[r2SCAN+rVV10] PH3 on fluorinated r-GeO2(110) with terminal and bridging F densities of 5.6 and 5.6 nm⁻², molecular adsorption, coverage 0.93 nm⁻²: closest-contact distance between adsorbate P and surface F atoms not bonded to each other = 3.18 angstrom, largest P-H bond length change upon adsorption = -0.005 angstrom